Simulation summary

Compound; Space group; System; Method; Remark; Result
ScBa2TaO6; P4/mmm; ordered, space group P4/mmm, 67% unlike pairs; LDA; doubtful: it includes the strain energy of another functional's geometry; relative energy vs. Pmm2 ordering -34.31 meV/atom
ordered Si0.5Ge0.5; I-4m2; -; SCAN; doubtful: it includes the strain energy of another functional's geometry; formation energy 0.41 eV per atom
B2NAs; P-4m2; -1% biaxial strain in the (110) plane; GFN1-xTB (tight binding); -; volume 9.4 Å^3/atom
RuPdGeSi; P21; -; BLYP; doubtful: this method may have relaxed the cell to another structure than the given one; formation energy -0.19 eV per atom
ordered Sr0.5Ca0.5Te; P4/mmm; -; WC; doubtful; effective mass of electrons 0.35 m_e
ordered FeGe0.5Si0.5; P-6m2; -; MACE-MPA-0 (machine-learned potential); -; frequency of the lowest Γ-point optical mode (negative values denote imaginary frequencies) 92.56 cm⁻¹
TmMo2Fe10; Immm; -; PBE; -; formation energy -0.02 eV per atom
ZnAl2SiN4; Pm; -; PBEsol; -; effective mass of electrons 0.31 m_e